Simulation summary

crystal  symmetry  system  measured  theory  result
ZrPd2Pt  P4/mmm  -  -  r²SCAN  volumetric mass density 12.84 g/cm^3; decomposition energy ΔEd (compound minus competing phases) 8 meV/atom; D(EF) 0.19 per eV per atom
AgCuZnAlSe4  I-4  -  -  r²SCAN  volumetric mass density 5.24 g/cm^3; decomposition energy ΔEd (compound minus competing phases) 47 meV/atom; cohesive energy of the solid 3.33 eV/atom; D(EF) 0.67 per eV per atom
nickel niobate  P4_2/n  -  -  r2SCAN+U  volumetric mass density 5.51 g/cm^3; decomposition energy ΔEd (compound minus competing phases) 23 meV/atom
tin(II) chloride  P-3m1  -  SnCl2 (Pnma): density 3.95 g/cm³ (given as specific gravity), cohesive energy 207.9 kcal/mol (atomization energy from thermochemical data)  r2SCAN+rVV10  volumetric mass density 3.55 g/cm^3; cohesive energy of the solid 3.15 eV/atom
Na4GaVO4  R-3m  -  -  r2SCAN+U  volumetric mass density 3.34 g/cm^3; D(EF) 0.10 per eV per atom
Sb2O(SO4)2  C2  -  -  GGA-PBEsol  volumetric mass density 4.08 g/cm^3; decomposition energy ΔEd (compound minus competing phases) 16 meV/atom
Na2Cd3GeTe3Se3  P1  -  -  r²SCAN  volumetric mass density 4.96 g/cm^3; decomposition energy ΔEd (compound minus competing phases) 64 meV/atom; cohesive energy of the solid 2.65 eV/atom
alpha-gallium trifluoride  -  spin-paired calculation  GaF3 (R-3c): cohesive energy 4.35 eV per atom (heats of formation); GaF3 (trigonal, R-3c): density 4.47 g/cm³ (heated in F2 at 630 C)  r²SCAN  volumetric mass density 4.55 g/cm^3; cohesive energy of the solid 4.23 eV/atom